Calculated properties

BaSrF4 in P4/mmm; PBE; lowest zone-center optical phonon frequency (negative if imaginary) 101.3 1/cm; mean high-frequency relative permittivity 2.281; direction-averaged n(0) 1.510; signed birefringence (nε − nω) 0.002
AgCuBr2 in P3m1; GFN1-xTB (tight binding); lowest zone-center optical phonon frequency (negative if imaginary) 33.86 1/cm
Zr3Ni3Sb4 in I-43d, pressure: 7.5 GPa; PBEsol; lowest zone-center optical phonon frequency (negative if imaginary) 94.91 1/cm
YSc5N6 in P-3m1; PET-OMAD-S (machine-learned potential); lowest zone-center optical phonon frequency (negative if imaginary) 103.6 1/cm
θ-aluminum oxide in C2/m, +2% (001) biaxial strain; rigid-ion Morse (force field); lowest zone-center optical phonon frequency (negative if imaginary) 181.6 1/cm
Ti3VB4 in Pm; PBE; lowest zone-center optical phonon frequency (negative if imaginary) 254.3 1/cm
TiNbC2 in P4/mmm; PBEsol; lowest zone-center optical phonon frequency (negative if imaginary) 264.0 1/cm
LiFeS2O8 in C2/m; SevenNet-l3i5 (machine-learned potential); lowest zone-center optical phonon frequency (negative if imaginary) -101.0 1/cm
trigonal Te in P3221; PBEsol+D3; lowest zone-center optical phonon frequency (negative if imaginary) 81.06 1/cm
Ga2TeSe, isolated sheet; PBE; lowest zone-center optical phonon frequency (negative if imaginary) 48.13 1/cm
Th2In in I4/mcm; SevenNet-l3i5 (machine-learned potential); lowest zone-center optical phonon frequency (negative if imaginary) 38.02 1/cm
CdHgSeTe in P3m1; PBE; lowest zone-center optical phonon frequency (negative if imaginary) 22.59 1/cm
InN in F-43m, -4.5% biaxial strain in the (001) plane, other dimensions held; GFN1-xTB (tight binding); lowest zone-center optical phonon frequency (negative if imaginary) 470.0 1/cm
LiNaO in P4/nmm, -0.8% (001) biaxial strain; PBEsol; lowest zone-center optical phonon frequency (negative if imaginary) 179.2 1/cm; mean high-frequency relative permittivity 2.980
FeSeS in Pmn21, (100) biaxial strain, ε∥ = +2.4%, ε⊥ = 0; PET-OMAD-S (machine-learned potential); lowest zone-center optical phonon frequency (negative if imaginary) 154.2 1/cm
Cu2AuGa in Fm-3m; PET-OMat-S (machine-learned potential); lowest zone-center optical phonon frequency (negative if imaginary) 115.2 1/cm
Hf3S5Se, isolated sheet; PBEsol; lowest zone-center optical phonon frequency (negative if imaginary) 51.63 1/cm
half-Heusler lithium zinc phosphide, +1% uniaxial deformation along [001]; PBE; lowest zone-center optical phonon frequency (negative if imaginary) 218.6 1/cm; mean high-frequency relative permittivity 10.00; direction-averaged n(0) 3.163
In4GeO8 in C2/m; MACE-MPA-0 (machine-learned potential); lowest zone-center optical phonon frequency (negative if imaginary) -49.65 1/cm
SiC7 in P-43m, (001) biaxial strain, ε∥ = +2.4%, ε⊥ = 0; PET-OMat-S (machine-learned potential); lowest zone-center optical phonon frequency (negative if imaginary) 522.7 1/cm
Sn2Ge3Si3 in P3m1; SevenNet-l3i5 (machine-learned potential); lowest zone-center optical phonon frequency (negative if imaginary) 41.31 1/cm
GeSi2 in P3m1, -2.4% biaxial strain in the (11-20) plane; GFN1-xTB (tight binding); lowest zone-center optical phonon frequency (negative if imaginary) 58.54 1/cm
Ga5PAs3Sb in Cm; GFN1-xTB (tight binding); lowest zone-center optical phonon frequency (negative if imaginary) 37.69 1/cm
hexagonal-diamond Ge in P63/mmc; PBE; lowest zone-center optical phonon frequency (negative if imaginary) 48.32 1/cm